Computed values

Compound; Symmetry; Functional; Remark; Magnetic moment per atom [μ_B/atom]
Ga₄Ta₂C₅; R-3m, #166; r²SCAN; -; 0.00
AgIn2SbTe2; I-4m2; HSE06+D3; -; 0.00
La₃CS₂; C2/m, #12; r²SCAN; -; 0.00
Sc2HfN; P63/mmc; r²SCAN; -; 0.00
Y-123 (yttrium barium cuprate); -; r2SCAN+rVV10; -; 0.00
MgAuIn; P-62m; r²SCAN; -; 0.00
YCd4; Imma; r2SCAN+rVV10; -; 0.00
FeV₃; Pm-3n, #223; GGA-PBEsol; -; 0.00
Zn₂HgTe₃; Cc, #9; r²SCAN; -; 0.00
Bi₆In₂Sr₅; Pbam, #55; r²SCAN; -; 0.00
Ir₄TaMg₃; Im-3m, #229; r²SCAN; -; 0.00
TiSb2; I4/mcm; r²SCAN; -; 0.00
RuRh2; I4/mmm; r2SCAN+rVV10; -; 0.00
Bi₅Sr₃O₁₂; Ia-3d, #230; r²SCAN; -; 0.00
marcasite-type FeP2; Pnnm; r2SCAN+rVV10; -; 0.00
Ga₃ZnON₃; P1, #1; HSE; -; 0.00
orthorhombic SnTi₃; -; r2SCAN+rVV10; -; 0.00
Ga₃PbO₆; R-3, #148; r²SCAN; -; 0.00
ordered CuAlSe₁.₅S₀.₅; C2, #5; HSE; -; 0.00
GaMg₂LiSe₄; I-42m, #121; r2SCAN+rVV10; -; 0.00
ZrHf₄N₄; I4/m, #87; r²SCAN; -; 0.00
Os₂Y₅O₁₂; C2/m, #12; r²SCAN; -; 0.00
ordered Sn₀.₂₅Si₀.₇₅; Pm-3m, #221; r²SCAN; -; 0.00
Pb9(ClO4)2F16; R-3; r2SCAN+rVV10; -; 0.00
inverse trirutile WCr₂O₆; -; r2SCAN+U; -; 0.00
InMg₂CuS₄; Pmn2₁, #31; HSE; -; 0.00
Tb(CN2)F; Cmcm; r²SCAN; 4f moments left out; 0.00
CaBi2Ta2O9; I4/mmm; r2SCAN+rVV10; -; 0.00
SmLiS₂; R-3m, #166; r²SCAN; 4f moments left out; 0.00
Y₂O₄; C2/m, #12; r²SCAN; -; 0.00
Mn₃(AsO₄)₂ (manganese orthoarsenate); P2₁/c, #14; r2SCAN+U; the magnetic order is undecided; 0.38
B11 TiAu; P4/nmm; GGA-PBEsol; -; 0.00